First-principles data

At the r2SCAN level, the Sc-Mg-Fe compound Sc₃MgFe₈ [R3m] shows an elastic constant C11 of 208 GPa, an elastic constant C12 of 72.5 GPa, an elastic constant C13 of 62.5 GPa, an elastic constant C33 of 215 GPa, an elastic constant C44 of 56.1 GPa and an elastic constant C14 of -13.7 GPa. At the r2SCAN level, AgTiTeO₆ [C2/c] shows an elastic constant C11 of 255 GPa, an elastic constant C12 of 121 GPa, an elastic constant C13 of 56.4 GPa, an elastic constant C22 of 197 GPa, an elastic constant C23 of 33.8 GPa and an elastic constant C33 of 108 GPa. According to r2SCAN, the Hf-Co-Al compound HfCoAl₂ [Cmcm] has an elastic constant C11 of 233 GPa, an elastic constant C12 of 86.7 GPa, an elastic constant C13 of 132 GPa, an elastic constant C22 of 268 GPa, an elastic constant C23 of 92.9 GPa and an elastic constant C33 of 212 GPa. At the r2SCAN level, CeScSi-type GdTiGe shows an elastic constant C11 of 140 GPa, an elastic constant C12 of 64.9 GPa, an elastic constant C13 of 55.1 GPa, an elastic constant C33 of 165 GPa, an elastic constant C44 of 56.7 GPa and an elastic constant C66 of 93.7 GPa.